Simulation summary

sinoite (Si$_{2}$N$_{2}$O), P substituting for Si, charge -2, spin 1/2, about C1 symmetry, nucleus: N with 2 Si at 1.72 Å and 1 P at 1.76 Å, 1.76 Å from the atom with the most spin by PBEsol on HSE06 geometries (remark: this charge is never the stable one) => ¹⁴N Fermi contact hyperfine constant -0.79 MHz, dipolar hyperfine coupling T of ¹⁴N (A∥ = A$_{iso}$ + 2T) 2.63 MHz, quadrupolar coupling constant C$_{Q}$ for nitrogen-14 -2.49 MHz, ∫(ρ↑ − ρ↓) dV over the atom's Voronoi cell 0.062 electrons
β-Si$_{3}$N$_{4}$, pair made of C substituting for N and the N vacancy, charge +1, spin 1/2, on the N site with 3 Si at a mean 1.74 Å and the N site with 3 Si at a mean 1.74 Å, about C1 symmetry, nucleus: N with 3 Si at 1.73 to 1.75 Å, 3.09 Å from the atom with the most spin by r2SCAN on HSE06 geometries (remark: this charge is never the stable one; in a test radical the isotropic part was over 25% off the all-electron value) => ¹⁴N Fermi contact hyperfine constant 3.57 MHz, dipolar hyperfine coupling T of ¹⁴N (A∥ = A$_{iso}$ + 2T) 1.59 MHz
wurtzite GaN, Ga-on-N antisite defect, charge 0, spin 1, about C3v symmetry, nucleus: N with 4 Ga at 1.91 to 1.96 Å, 3.28 Å from the atom with the most spin, mean of 3 alike by hybrid DFT (HSE06) => ¹⁴N Fermi contact hyperfine constant 1.00 MHz, dipolar hyperfine coupling T of ¹⁴N (A∥ = A$_{iso}$ + 2T) 0.36 MHz, quadrupolar coupling constant C$_{Q}$ for nitrogen-14 -0.92 MHz, asymmetry parameter of the electric-field-gradient (EFG) tensor 0.67, ∫(ρ↑ − ρ↓) dV over the atom's Voronoi cell 0.013 electrons, site-projected net spin of p character (PAW sphere) 0.008 electrons
α-quartz SiO$_{2}$, pair made of N substituting for O and P substituting for Si, charge +1, spin 1/2, about C1 symmetry, nucleus: N with 1 P at 1.62 Å and 1 Si at 1.75 Å, part of the defect and with the most spin by PBEsol on HSE06 geometries => ¹⁴N Fermi contact hyperfine constant 17.9 MHz, dipolar hyperfine coupling T of ¹⁴N (A∥ = A$_{iso}$ + 2T) 34.7 MHz, ∫(ρ↑ − ρ↓) dV over the atom's Voronoi cell 0.741 electrons
w-AlN, pair made of O substituting for N and the Al vacancy, charge +1, spin 3/2, about Cs symmetry, nucleus: N with 4 Al at 1.89 Å, 2.87 Å from the atom with the most spin, mean of 2 alike by PBEsol on HSE06 geometries (remark: a state with opposed spins is lower; the ground state is unsure) => ¹⁴N Fermi contact hyperfine constant 0.96 MHz, dipolar hyperfine coupling T of ¹⁴N (A∥ = A$_{iso}$ + 2T) 1.11 MHz, quadrupolar coupling constant C$_{Q}$ for nitrogen-14 0.31 MHz, ∫(ρ↑ − ρ↓) dV over the atom's Voronoi cell 0.062 electrons
c-BN, N self-interstitial, charge 0, spin 1/2, about D2 symmetry, nucleus: N with 1 N at 1.27 Å and 2 B at 1.44 Å, part of the defect and with the most spin, mean of 2 alike by DD-PBE0 on HSE06 geometries => ¹⁴N Fermi contact hyperfine constant 11.2 MHz, dipolar hyperfine coupling T of ¹⁴N (A∥ = A$_{iso}$ + 2T) 23.3 MHz, quadrupolar coupling constant C$_{Q}$ for nitrogen-14 -4.24 MHz, ∫(ρ↑ − ρ↓) dV over the atom's Voronoi cell 0.370 electrons
monoclinic HfO$_{2}$ (P2$_{1}$/c), pair made of N substituting for O and N substituting for O, charge +2, spin 1, on the O site with 3 Hf at a mean 2.08 Å and the O site with 3 Hf at a mean 2.08 Å, about C1 symmetry, nucleus: N with 1 N at 1.27 Å and 2 Hf at 2.22 to 2.26 Å, part of the defect and with the most spin by DD-PBE0 on HSE06 geometries => ¹⁴N Fermi contact hyperfine constant 12.8 MHz, dipolar hyperfine coupling T of ¹⁴N (A∥ = A$_{iso}$ + 2T) -11.5 MHz, ∫(ρ↑ − ρ↓) dV over the atom's Voronoi cell 0.858 electrons
alpha-Al$_{2}$O$_{3}$ (R-3c), pair made of N substituting for O and the O vacancy, charge 0, spin 1/2, about C1 symmetry, nucleus: N with 4 Al at 1.83 to 1.88 Å, part of the defect, 4.12 Å from the atom with the most spin by PBEsol on HSE06 geometries => ¹⁴N Fermi contact hyperfine constant 11.1 MHz, dipolar hyperfine coupling T of ¹⁴N (A∥ = A$_{iso}$ + 2T) 3.22 MHz, quadrupolar coupling constant C$_{Q}$ for nitrogen-14 1.24 MHz, ∫(ρ↑ − ρ↓) dV over the atom's Voronoi cell 0.066 electrons
cubic In$_{2}$O$_{3}$, pair made of N substituting for O and Si substituting for In, charge +3, spin 1/2, on the In site with 6 O at a mean 2.19 Å, about C1 symmetry, nucleus: N with 1 O at 1.36 Å and 1 Si at 1.79 Å, part of the defect and with the most spin by r2SCAN on HSE06 geometries (remark: in a test radical the isotropic part was over 25% off the all-electron value) => ¹⁴N Fermi contact hyperfine constant 55.0 MHz, dipolar hyperfine coupling T of ¹⁴N (A∥ = A$_{iso}$ + 2T) 37.5 MHz